Computed values

Q: What does r2SCAN give for Mn2CrO4 (C2/c)?
A: The E_form is -2.23 eV atom⁻¹.

Q: What does LDA give for MgCd2HgSe4 (Cm) (remark: doubtful: it includes the strain energy of another functional's geometry)?
A: The E_form is -0.61 eV atom⁻¹.

Q: What does LDA give for SiO2 (silica) (I4/mmm) (remark: doubtful: it includes the strain energy of another functional's geometry)?
A: The E_form is -2.94 eV atom⁻¹.
Experimentally, SiO2 (low quartz (α-quartz), P3121) has a formation enthalpy of -910.9 kJ/mol (298 K).

Q: What does PBE+D3(BJ) give for W2Ti2SSe7 (Pm)?
A: The E_form is -0.80 eV atom⁻¹.

Q: What does PET-MAD-S 1.6+D3(BJ) (machine-learned potential) give for Ca2Mg4AsBi3 (Cm)?
A: The E_form is -0.80 eV atom⁻¹.

Task: estimate the PBE result for ordered Sn0.5Ge0.5O2 (P-42_1m).
Answer: E_form -1.59 eV atom⁻¹

Q: What does WC give for TiVN2 (R-3m) (remark: doubtful: it includes the strain energy of another functional's geometry)?
A: The E_form is -1.50 eV atom⁻¹.

Q: What does PBEsol+SOC give for NbRh3 (Pm-3m) (remark: doubtful: it includes the strain energy of another functional's geometry)?
A: The E_form is -0.51 eV atom⁻¹.

Task: estimate the MACE-MPA-0 (machine-learned potential) result for BaCaTi2O6 (Imm2).
Answer: E_form -3.22 eV atom⁻¹

Q: What does PBE give for Bi2AsPO8 (C2)?
A: The E_form is -1.58 eV atom⁻¹.

Task: estimate the PBE result for ordered CoGe0.5Si0.5 (P2_1/m).
Answer: E_form -0.35 eV atom⁻¹

Task: estimate the PBEsol result for Hf3SnO8 (Pmmm).
Answer: E_form -3.09 eV atom⁻¹

Q: What does r2SCAN give for Au2BiAlO4 (P-3m1)?
A: The E_form is -1.20 eV atom⁻¹.

Q: What does PBEsol give for CuBiS2 (R3m)?
A: The E_form is -0.13 eV atom⁻¹.
In the lab, CuBiS2 (Pnma) shows a formation enthalpy of -138.2 kJ/mol (298 K, EMF).

Q: What does PBE give for ordered W0.5Mo0.5O3 (P4/mmm) (remark: doubtful: it includes the strain energy of another functional's geometry)?
A: The E_form is -1.99 eV atom⁻¹.

Task: estimate the PBE result for BaAl2HfO6 (P4/mmm).
Answer: E_form -2.83 eV atom⁻¹